orthorhombic BaFe$_{2}$P$_{2}$I$_{2}$ [#71], magnetic moments reversed on every other (110) plane; DFT (PBEsol); maximum atom-resolved spin moment: 1.913 μ_B; energy difference E − E(FM start): -47.08 meV per Fe atom